orthorhombic strontium tetraborate (No. 18) was studied in r2SCAN, where its B0 equals 160 GPa.
Within HSE06, as a correction to r2SCAN+rVV10, the (001) surface of K2SeS4 (C2) is found to have a HSE06 ionisation potential (IP) for the lowest-energy facet of 5.52 eV and an electron affinity (EA) from the HSE06 hybrid functional of 2.94 eV.
Within r2SCAN, scheelite lithium yttrium fluoride is found to have a total magnetic moment per atom of 0.00 μB per atom.
Be2SiC2 (Pmm2) was studied in r2SCAN, where its B0 equals 214 GPa.
A (10-11) slab of MAX-phase GaV2C was studied in r2SCAN, where its surface energy γ equals 2.34 J m⁻².
Interstitial H in Be3AlN3 (P63/mmc) was studied in r2SCAN (remark: in a cell of 42 atoms), where its binding energy for single-H insertion equals -3.62 eV and its ΔV_rel(H_i) equals 3.0 Å³.
Within r2SCAN, tetragonal Rh2Ni4FeMn (No. 99) (remark: the magnetic order is undecided) is found to have a maximum local magnetic moment of 3.93 μB, a volume magnetization μ0M of 0.88 T, a Fermi-level spin polarization magnitude of 61 % and an E(lowest non-FM order) − E(FM) of -2 meV per magnetic atom.
rock-salt nickel monoxide was studied in r2SCAN+U, where its O₂ evolution overvoltage equals 0.75 V, its ΔG(OH* → O*) equals 1.98 eV, its OH* binding free energy ΔG_OH equals 1.96 eV and its abs(ΔG_O* − ΔG_OH* − 1.6 eV) equals 0.38 eV.
Within r2SCAN, orthorhombic CdLiTeBr (No. 31) is found to have a total magnetic moment per atom of 0.00 μB per atom.
A (1 1 0) slab of monoclinic LiAgMg2PdP2O12S (No. 15) (slab: large) was studied in the study of adsorption in HSE06 (starting from r2SCAN+rVV10's structures), where its E_ads of CO (HSE06) equals -0.95 eV.
Within r2SCAN, the (10-11) surface of TiNi3-type ThPd3 (P63/mmc) is found to have a surface energy γ of 1.50 J m⁻².
Within r2SCAN, hexagonal Nb2Hf2C3As (No. 194) (rich: C) is found to have a γ (most stable face and termination, C-rich limit) of 1.00 J m⁻² and a Φ (lowest-energy face, lowest-energy termination, C-rich limit) of 5.51 eV.
Within PBEsol, tetragonal Al10Ni5Fe4 (No. 87) is found to have a D_calc of 5.74 g/cm^3, an energy relative to the most stable decomposition products of 19 meV per atom and a DOS at the Fermi level of 0.48 per eV per atom.
rhombohedral TaTiN3 (No. 161) was studied in HSE06 with spin-orbit coupling, where its calculated E_gap equals 2.11 eV.
Within r2SCAN, monoclinic Al3CrMoSi (No. 7) is found to have a total magnetic moment per atom of 0.00 μB per atom.
Within r2SCAN, D019 Fe3Sn (P63/mmc) is found to have a D_calc of 8.39 g/cm^3, an energy relative to the most stable decomposition products of 64 meV per atom, an E_coh of 4.25 eV per atom and a DOS at the Fermi level of 0.56 per eV per atom.